First-principles data

LaRhTe (space group F-43m) was studied in r2SCAN, where its relative energy of the ZrBeSi-type structure equals -5 meV/atom. Within r2SCAN, CuCdP (space group #216) is found to have a relative energy of the ZrBeSi-type structure of -64 meV/atom.